Simulation summary

crystal; symmetry; case; functional; result; observed
AgGe4As3; P-43m; -; DFT-r2SCAN; "ρ_calc 5.22 g/cc; formation energy with respect to competing phases 218 meV/atom; cohesive energy Ec 3.20 eV atom⁻¹; D(EF) 0.10 per eV per atom"; -
Co2GeO6Sr; Pnma, No. 62; -; r²SCAN+U; ρ_calc 6.02 g/cc; -
Re2Si; Pnma, No. 62; -; DFT-r2SCAN; "ρ_calc 16.12 g/cc; formation energy with respect to competing phases 19 meV/atom; cohesive energy Ec 6.82 eV atom⁻¹; D(EF) 0.52 per eV per atom"; -
MgNi5Sc; P3m1, No. 156; -; DFT-r2SCAN; "ρ_calc 6.75 g/cc; formation energy with respect to competing phases 19 meV/atom; cohesive energy Ec 4.45 eV atom⁻¹; D(EF) 0.71 per eV per atom"; -
AgCu2S4Sb; I-42m, No. 121; -; DFT-r2SCAN; "ρ_calc 4.83 g/cc; formation energy with respect to competing phases 18 meV/atom; cohesive energy Ec 3.39 eV atom⁻¹"; -
PtTa6; R-3m, No. 166; -; DFT-r2SCAN; "ρ_calc 17.43 g/cc; cohesive energy Ec 7.83 eV atom⁻¹; D(EF) 0.755 per eV per atom"; -
HgKSn; C2/m, No. 12; -; r²SCAN+rVV10; "ρ_calc 6.62 g/cc; formation energy with respect to competing phases 53 meV/atom; cohesive energy Ec 1.98 eV atom⁻¹; D(EF) 0.53 per eV per atom"; -
TiNbFe4Sn2; P4/mmm; -; DFT-PBEsol; "ρ_calc 9.13 g/cc; formation energy with respect to competing phases 19 meV/atom; D(EF) 0.51 per eV per atom"; -
GaHfN2; Cm, No. 8; -; DFT-r2SCAN; "ρ_calc 9.28 g/cc; formation energy with respect to competing phases 57 meV/atom; cohesive energy Ec 5.95 eV atom⁻¹; D(EF) 0.11 per eV per atom"; -
C9Ga9Mn12Nb4Zr2; C2/m, No. 12; -; DFT-r2SCAN; "ρ_calc 7.31 g/cc; formation energy with respect to competing phases 63 meV/atom; cohesive energy Ec 5.05 eV atom⁻¹; D(EF) 0.38 per eV per atom"; -
Bi3GaSe6; Pnma, No. 62; -; r²SCAN+rVV10; "ρ_calc 6.63 g/cc; formation energy with respect to competing phases 45 meV/atom; cohesive energy Ec 3.15 eV atom⁻¹"; -
Si3Sr3Y2; Pc, No. 7; -; DFT-r2SCAN; "ρ_calc 3.56 g/cc; formation energy with respect to competing phases 30 meV/atom; cohesive energy Ec 4.05 eV atom⁻¹; D(EF) 0.35 per eV per atom"; -
GaPdS3; Pnnm, No. 58; -; r²SCAN+rVV10; "ρ_calc 4.27 g/cc; formation energy with respect to competing phases 51 meV/atom; cohesive energy Ec 3.89 eV atom⁻¹"; -
W11Pt; Pmma; no spin; DFT-r2SCAN; "ρ_calc 19.31 g/cc; cohesive energy Ec 7.72 eV atom⁻¹; D(EF) 0.587 per eV per atom"; -
MgNO6P2V; C2, No. 5; -; r²SCAN+U; ρ_calc 3.56 g/cc; -
CaCu5-type LaNi5; P6/mmm, No. 191; -; DFT-r2SCAN; "ρ_calc 8.56 g/cc; formation energy with respect to competing phases -33 meV/atom; cohesive energy Ec 4.77 eV atom⁻¹; D(EF) 0.70 per eV per atom"; density 8.3 g/cm³
Ca2CuMo; Cmcm, No. 63; -; DFT-r2SCAN; "ρ_calc 3.65 g/cc; formation energy with respect to competing phases 86 meV/atom; cohesive energy Ec 3.40 eV atom⁻¹; D(EF) 0.68 per eV per atom"; -
AuF6Ni2; P21/c, No. 14; -; r²SCAN+U; "ρ_calc 6.33 g/cc; formation energy with respect to competing phases 106 meV/atom"; -
Na3FeMo2O9; R3m; -; r²SCAN+U; "ρ_calc 3.76 g/cc; formation energy with respect to competing phases 41 meV/atom"; -
Fe2GeNi3O8; R-3m, No. 166; -; r²SCAN+U; "ρ_calc 5.68 g/cc; formation energy with respect to competing phases 15 meV/atom"; -
BaY2Mg2C3; P21/m; -; DFT-r2SCAN; "ρ_calc 3.80 g/cc; formation energy with respect to competing phases 62 meV/atom; cohesive energy Ec 4.83 eV atom⁻¹; D(EF) 0.35 per eV per atom"; -
O6PtSi2; C2, No. 5; -; DFT-r2SCAN; "ρ_calc 4.74 g/cc; formation energy with respect to competing phases 51 meV/atom; cohesive energy Ec 5.73 eV atom⁻¹"; -
CuO2Ti; C2/m, No. 12; -; r²SCAN+U; "ρ_calc 4.96 g/cc; formation energy with respect to competing phases 284 meV/atom"; -
Sr2ErRuO6; P21/c; -; DFT-r2SCAN; "ρ_calc 6.64 g/cc; formation energy with respect to competing phases -35 meV/atom"; -